Ti4InGeN2 (P-6m2, #187), substitutional C on the N site (C_N), sublattice concentration 1/8; DFT (r2SCAN); substitutional energy: 1.35 eV
LaScGa6 (P4/mmm), In substituting for Ga (next to 8 Ga and 4 La), 1 in 24; DFT (r2SCAN); substitutional energy: 0.21 eV
Fe5Si (P4/mmm, #123), substitutional Pb on the Si site (Pb_Si), sublattice concentration 1/4; DFT (r2SCAN) (remark: doubtful: it includes the strain energy of another functional's geometry); substitutional energy: 3.49 eV
silver aluminum sulfide (AgAlS2) (P3m1, #156), substitutional Pb on the Al site (Pb_Al), sublattice concentration 1/9; hybrid DFT (HSE06) (remark: doubtful: it includes the strain energy of another functional's geometry); substitutional energy: 3.64 eV
La2Pd3ZnSn4 (C222, #21), substitutional Ag on the Pd site (Ag_Pd) (5-fold site), sublattice concentration 1/9; DFT (r2SCAN); substitutional energy: 1.23 eV
ordered Mg2.5Zn0.5Ag (Pbam, #55), substitutional Ni on the Zn site (Ni_Zn), sublattice concentration 1/4; SevenNet-l3i5 (machine-learned potential); substitutional energy: -0.28 eV
YGe2NbO8 (I-4m2, #119), substitutional Sb on the Ge site (Sb_Ge) (site 1 of 2), sublattice concentration 1/6; WC (remark: doubtful: it includes the strain energy of another functional's geometry); substitutional energy: 3.14 eV
RbKAgP (Amm2, #38), substitutional Na on the Rb site (Na_Rb), sublattice concentration 1/8; hybrid DFT (HSE06); substitutional energy: 0.09 eV
BaZn3Ga4 (P4/mmm, #123), substitutional Ge on the Ga site (Ge_Ga), sublattice concentration 1/16; BEEF-vdW (remark: doubtful: it includes the strain energy of another functional's geometry); substitutional energy: 0.10 eV
Ta2W (C2/m, #12), substitutional Mo on the W site (Mo_W), sublattice concentration 1/12; WC (remark: doubtful: it includes the strain energy of another functional's geometry); substitutional energy: -0.15 eV
Sr3Zn2Sn4 (C2/m, #12), substitutional Ge on the Sn site (Ge_Sn) (3-fold site), sublattice concentration 1/12; DFT-PBEsol; substitutional energy: 0.18 eV
HfVS2Se2, substitutional In on the vanadium site (In_V) in a sheet, sublattice concentration 1/6; SevenNet-0 (machine-learned potential); substitutional energy: 0.85 eV
Ga6AlP2As5 (Cm, #8), substitutional Zn on the Ga site (Zn_Ga) (site 6 of 6), sublattice concentration 1/12; hybrid DFT (HSE06); substitutional energy: 1.16 eV
LaIrZn (P31m, #157), substitutional Ga on the Zn site (Ga_Zn), sublattice concentration 1/9; DFT (r2SCAN); substitutional energy: -0.55 eV
rhombohedral BaBiO3 (R-3), Sr substituting for Ba, 1 in 6; DFT-PBEsol; substitutional energy: 0.17 eV
ordered Sr2Sb0.5As0.5 (P4/mmm, #123), substitutional Ba on the Sr site (Ba_Sr), sublattice concentration 1/16; r²SCAN+D3(BJ)+SOC (remark: doubtful: it includes the strain energy of another functional's geometry); substitutional energy: 0.01 eV
rock-salt MgSe (Fm-3m), Si substituting for Mg, 1 in 27; DFT (LDA) (remark: doubtful: it includes the strain energy of another functional's geometry); substitutional energy: 2.75 eV
MgZnS2 (Pna21), I substituting for S (site 2 of 2), 1 in 16; WC (remark: doubtful: it includes the strain energy of another functional's geometry); substitutional energy: 2.62 eV
CaMg2Co9 (C2/m, #12), substitutional Ag on the Mg site (Ag_Mg), sublattice concentration 1/6; MACE-MPA-0 (machine-learned potential); substitutional energy: 0.90 eV
AgInSnTe4 (I-4, #82), substitutional Pb on the Sn site (Pb_Sn), sublattice concentration 1/5; hybrid DFT (HSE06) (remark: doubtful: it includes the strain energy of another functional's geometry); substitutional energy: 0.54 eV
ruthenium dioxide (RuO2) (P42/mnm, #136), substitutional C on the O site (C_O), sublattice concentration 1/16; hybrid DFT (HSE06); substitutional energy: 4.19 eV
Ti4C2SbP (P-6m2, #187), substitutional Pb on the Sb site (Pb_Sb), sublattice concentration 1/4; DFT (LDA) (remark: doubtful: it includes the strain energy of another functional's geometry); substitutional energy: 0.21 eV
A15 Ta3Au, substitutional Hf on the Ta site (Hf_Ta), sublattice concentration 1/24; DFT (r2SCAN); substitutional energy: -0.39 eV
Ca2TiNi3As4 (C222, #21), substitutional P on the As site (P_As) (site 2 of 3), sublattice concentration 1/12; SevenNet-l3i5 (machine-learned potential); substitutional energy: -0.41 eV
LaCoGa6 (P4/mmm, #123), substitutional Ge on the Ga site (Ge_Ga) (next to 2 Co and 3 Ga), sublattice concentration 1/24; hybrid DFT (HSE06); substitutional energy: 0.21 eV
UNi4In (F-43m, #216), substitutional Cd on the In site (Cd_In), sublattice concentration 1/4; DFT (LDA) (remark: doubtful: it includes the strain energy of another functional's geometry); substitutional energy: 0.17 eV
ordered Sn0.125Ge0.625Si0.25 (P3m1, #156), substitutional As on the Si site (As_Si) (site 4 of 4), sublattice concentration 1/12; DFT (r2SCAN); substitutional energy: 0.47 eV
Sr3MgAl8 (R3m, #160), substitutional Tl on the Al site (Tl_Al) (site 2 of 4), sublattice concentration 1/32; SevenNet-0 (machine-learned potential); substitutional energy: 0.05 eV
In4Ga3As3Sb4 (P1), Te substituting for As (next to 4 In), 1 in 6; DFT (LDA) (remark: doubtful: it includes the strain energy of another functional's geometry); substitutional energy: 0.30 eV
ScSnTe (P4/nmm, #129), substitutional Ti on the Sc site (Ti_Sc), sublattice concentration 1/8; DFT-PBEsol; substitutional energy: 1.05 eV
Gd7RuI12 (R-3, #148), substitutional La on the Gd site (La_Gd) (6-fold site), sublattice concentration 1/14; SevenNet-0 (machine-learned potential); substitutional energy: -0.40 eV
HfZrN (P3m1, #156), substitutional F on the N site (F_N), sublattice concentration 1/9; DFT (r2SCAN); substitutional energy: 0.12 eV